First-principles data

We ran transition-state theory on r2SCAN+rVV10 on H2O adsorbed on a full inhibitor layer of HCOOH (bound by HCOOH + OH* → CHO2* + H2O; 4.1 per nm²) on a-SiO2 with an OH site density of 4.1 sites/nm² (surface cell area 1.45 nm²) (remark: this method missed its lab check on layers' densities and losses; one patch of a glass that a learned potential made; the reference surface relaxed to a lower form; the slab has a lower form) and found that its Arrhenius activation energy of molecular desorption (250 °C) is 0.44 eV, its log10 of the prefactor of molecular desorption in s⁻¹ (250 °C) is 14.9, its log10 of the rate constant of molecular desorption in s⁻¹ (150 °C) is 9.7, its log10 of the rate constant of molecular desorption in s⁻¹ (250 °C) is 10.7, its log10 of the rate constant of molecular desorption in s⁻¹ (350 °C) is 11.4 and its log10 of the rate constant of molecular desorption in s⁻¹ (450 °C) is 11.8.